Sr2Au2ZnSi5 (Amm2, no. 38), -1% uniaxial strain along [100]
functional: MACE-MPA-0 (machine-learned potential)
lowest Γ-point phonon frequency excluding acoustic modes (imaginary reported as negative): 60.49 cm⁻¹